{"formula": "IrZrP (101̄0)", "sg": "P6̄2m", "case": "22.1 Å thick", "xc": "hybrid DFT (HSE06)", "calculated energy band gap [eV]": 0.00}